Computed values

| compound | symmetry | case | functional | result | observed |
|---|---|---|---|---|---|
| NiAs-type AlP | P63/mmc | - | isotropic Eliashberg theory in r2SCAN | superconducting temperature by isotropic Eliashberg theory 0.0 K | - |
| rhombohedral TaSi₂P₄ | R3m | spin-orbit: if heavy | Eliashberg theory (on r2SCAN's linear response, with PBEsol's spin-orbit correction) | superconducting temperature by isotropic Eliashberg theory 5.9 K; superconducting temperature by anisotropic Eliashberg theory in r2SCAN, with any correction for spin-orbit coupling 7.5 K; electron-phonon coupling λ 0.88; logarithmic mean energy of the phonons that couple in r2SCAN, with any correction for spin-orbit coupling 11.7 meV; Sommerfeld coefficient γ in r2SCAN, with any correction for spin-orbit coupling 9.40 mJ/(mol K²); London penetration depth without defects in r2SCAN, with any correction for spin-orbit coupling 127 nm | - |
| HfNb5 | P-3m1 | - | isotropic Eliashberg theory in r2SCAN | superconducting temperature by isotropic Eliashberg theory 19.3 K | - |
| tetragonal Hf-Nb-Tc compound Hf₂Nb₉Tc | P4/mmm | - | isotropic Eliashberg theory in PBEsol | superconducting temperature by isotropic Eliashberg theory 12.5 K | - |
| cubic V-W compound VW₃ | Pm3̄n | spin-orbit: if heavy | Eliashberg theory (on r2SCAN's linear response, with PBEsol's spin-orbit correction) | superconducting temperature by isotropic Eliashberg theory 1.8 K; superconducting temperature by anisotropic Eliashberg theory in r2SCAN, with any correction for spin-orbit coupling 2.1 K; electron-phonon coupling λ 0.53; logarithmic mean energy of the phonons that couple in r2SCAN, with any correction for spin-orbit coupling 18.1 meV; Sommerfeld coefficient γ in r2SCAN, with any correction for spin-orbit coupling 13.14 mJ/(mol K²); London penetration depth without defects in r2SCAN, with any correction for spin-orbit coupling 75 nm | - |
| tetragonal Sr-Rh compound Sr₂Rh | I4/m | spin-orbit: if heavy | isotropic Eliashberg theory in r2SCAN | superconducting temperature by isotropic Eliashberg theory 0.0 K | - |
| rock-salt HfN | Fm-3m | - | isotropic Eliashberg theory in r2SCAN | superconducting temperature by isotropic Eliashberg theory 13.1 K | superconducting temperature 8.4 K (NaCl type) |
| Nb2Ge | Cmce | - | isotropic Eliashberg theory in r2SCAN | superconducting temperature by isotropic Eliashberg theory 5.7 K | Nb2Ge (phase not stated): superconducting temperature 1.9 K |
| monoclinic indium sulfide (In₃S₄) | C2/m | - | isotropic Eliashberg theory in r2SCAN | superconducting temperature by isotropic Eliashberg theory 3.0 K | - |
| tetragonal Ti-Nb-Cu compound Ti₂Nb₃Cu₂ | I4/mmm | spin-orbit: if heavy | isotropic Eliashberg theory in r2SCAN | superconducting temperature by isotropic Eliashberg theory 8.9 K | - |